Calculated properties

[r2SCAN+D3(BJ)] InGa₃Te₂Se₂ (space group Cm), 2D sheet, 2 layers: CBM effective mass = 0.16 m_0
[DFT-HSE06] RuIrCu₂Al₈ (space group P422), neutral iridium vacancy (V_Ir), 48-atom cell: mean density of states in a window of roughly ±0.4 eV centred on EF = 0.334 states/eV per atom
[r2SCAN+rVV10] Ta₂SnO₆(110) slab (space group C2/m), 3.5 Å film (remark: doubtful: the cell's symmetry or starting geometry may have kept it from a lower structure): conduction band minimum below the vacuum level = 3.91 eV
[PET-MAD-S 1.6 (machine-learned potential)] PbTe₂(100) slab (space group I4/mcm), 13.8 Å film: E_surf = 0.29 J m-2
[DFT-HSE06] La₂Ni₂Zn (space group Immm), neutral lanthanum vacancy (V_La), 30-atom cell: mean density of states in a window of roughly ±0.4 eV centred on EF = 0.568 states/eV per atom
[DFT-r2SCAN] CuSn₂(100) slab (space group Pnma), 10.7 Å film: calculated energy gap = 0.00 eV
[BEEF-vdW] MnCoSi₂ (space group C2/m): mean density of states in a window of roughly ±0.4 eV centred on EF = 0.398 states/eV per atom
[PET-OMat-S (machine-learned potential)] BaCu2Ga5 (space group Immm): shear modulus (VRH average) = 34.81 GPa, polycrystalline Young's modulus (Hill) = 86.43 GPa, Hill-averaged Poisson ratio = 0.241, isotropic aggregate VP = 3.946 km/s, S-wave velocity of the polycrystalline material = 2.303 km/s, elastic-constant Debye temperature TD = 283.1 K
[WC] Cu2Al5 (space group I4/mmm): mean density of states in a window of roughly ±0.2 eV centred on EF = 0.372 states/eV per atom
[r2SCAN+D3(BJ)] AlB₃N₂P₂ (space group Cm): volume per atom = 12.2 Å³/atom
[WC] ScSeS (space group C2/m), (001) surface, 5.0 Å film: E_vac − E_VBM = 5.24 eV
[DFT-r2SCAN] Ti₃Ni₅ (space group P4/mmm): lattice constant a = 3.073 angstrom, unit cell dimension c = 10.56 angstrom, density ρ = 7.277 g/cm³, mean NN distance = 2.504 angstrom, minimum distance between any two atoms = 2.462 angstrom